{"compound": "Co2KS2", "space_group": "No. 139", "method": "PET-OMat-S (machine-learned potential)", "remark": "doubtful: it relaxed to a cell whose proportions differ from the given one's by over 8%", "atomic volume [Å³/atom]": 18}
{"compound": "CuDyGe2Ni", "space_group": "No. 119", "system": "uniaxial strain ∥ [100]: -4.5%", "method": "PBEsol+DMFT", "largest long-lived d-shell local moment in the paramagnetic state [μ_B]": 0.055, "largest instantaneous d-shell magnetic moment [μ_B]": 0.970, "quasiparticle mass renormalization": 1.124}